compound  space group  method  calculated E$_{gap}$ [eV]  observed
rhombohedral Sc$_2$S$_3$  #166  rev-vdW-DF2  1.54  Sc2S3 (Fddd): band gap 2.78 eV